formula	symmetry	method	calculated mismatch between 0.95 eV and the gap by G0W0 with spin-orbit coupling [eV]
SrCaSi	No. 129	derived from G₀W₀@r2SCAN (with r2SCAN's spin-orbit coupling added)	0.14
Ca3AsH3	No. 221	derived from G₀W₀@r2SCAN (with r2SCAN's spin-orbit coupling added)	3.33